* V2W5N7 [Amm2]: r2SCAN (remark: doubtful: it includes the strain energy of another functional's geometry) enthalpy of formation -0.53 eV/atom
* RuCu [P-6m2]: PBEsol enthalpy of formation 0.34 eV/atom
* Ni2CuAl2 [P3m1]: PBEsol enthalpy of formation -0.38 eV/atom
* HfZrTi2Si4 [Pmmm]: vdW-DF (remark: doubtful: it includes the strain energy of another functional's geometry) enthalpy of formation -0.36 eV/atom
* SnCdO2 [P4/nmm]: PBE+D3(BJ) enthalpy of formation -1.05 eV/atom
* Sb2Al3As5 [R3m]: SevenNet-0 (machine-learned potential) enthalpy of formation -0.25 eV/atom
* CrSBr [Pmmn]: rSCAN (remark: doubtful: it includes the strain energy of another functional's geometry) enthalpy of formation -1.15 eV/atom
* ordered Hg1.5Zn1.5P2 [P-43m]: PET-OMat-S (machine-learned potential) enthalpy of formation 0.24 eV/atom
* SiS2 [C2]: PBE+D3 enthalpy of formation -0.56 eV/atom [observed: SiS2 (Ibam): formation enthalpy = -250.6 kJ/mol (298 K)]
* PbLaAlO4 [I4mm]: SevenNet-l3i5 (machine-learned potential) enthalpy of formation -2.56 eV/atom
* ordered PtGe0.25Si0.75 [R3m]: PET-OMat-S (machine-learned potential) enthalpy of formation -0.47 eV/atom
* Pb3HfZr2O9 [P3m1]: SevenNet-l3i5 (machine-learned potential) enthalpy of formation -2.48 eV/atom
* Mg2HfZrO6 [I4/m]: PBE (remark: doubtful: it includes the strain energy of another functional's geometry) enthalpy of formation -2.80 eV/atom
* TaCrN2 [P3m1]: r2SCAN (remark: doubtful: it includes the strain energy of another functional's geometry) enthalpy of formation -0.72 eV/atom
* LiAgB2Si2 [P-3m1]: r2SCAN (remark: doubtful: it includes the strain energy of another functional's geometry) enthalpy of formation 0.14 eV/atom
* Cs3Sr [Pm-3m]: PBEsol enthalpy of formation 0.13 eV/atom